Q: What does HSE06 give for the (112̄0) Al₃GaAs₃Sb surface (P3m1) (10.2-Å-thick slab)?
A: The theoretical direct band gap is 1.834 eV.

Q: What does HISS give for a 2D sheet of Ga₂In₄Te₃Se₃ (Cm) (2L)?
A: The theoretical direct band gap is 1.813 eV.

Q: What does r2SCAN give for the (100) anti-Ruddlesden-Popper Na₄OI₂ surface (6.9-Å-thick slab)?
A: The theoretical direct band gap is 2.460 eV.

Q: What does PBEsol give for a (100) slab of scandium tantalate (ScTaO₄) (Pmn2₁) (3.9-Å-thick slab)?
A: The theoretical direct band gap is 4.815 eV.

Q: What does sX-LDA give for the (010) laurionite-type HPbOI surface (8.3-Å-thick slab)?
A: The theoretical direct band gap is 3.383 eV.

Task: estimate the HSE06 result for the (001) Al₂Zr₃O surface (P4₁32) (5.5-Å-thick slab) (remark: doubtful: the gap is so narrow that the bands may be crossed or inverted).
Answer: theoretical direct band gap 0.214 eV

Task: estimate the TM result for BiLuO₄ (C2/c).
Answer: theoretical direct band gap 1.030 eV

Q: What does HSE06 give for a (110) film of Sr2V2O7 (about 12 Å thick (on the ordered crystal's own axes), with Se for the outermost O)?
A: The theoretical direct band gap is 3.205 eV.

Q: What does HSE06 give for the (001) HfTlS₂Cl surface (P2₁/m) (8.4-Å-thick slab)?
A: The theoretical direct band gap is 2.513 eV.

Task: estimate the r2SCAN+SOC result for YLiPo₂ (R3̄m).
Answer: theoretical direct band gap 1.320 eV

Q: What does PBEsol give for the (110) Al₃PAsSb surface (C222₁) (11.0-Å-thick slab)?
A: The theoretical direct band gap is 0.548 eV.

Task: estimate the HSE12s result for the (010) Zn₃Sr₂O₅ surface (Immm) (6.3-Å-thick slab).
Answer: theoretical direct band gap 2.880 eV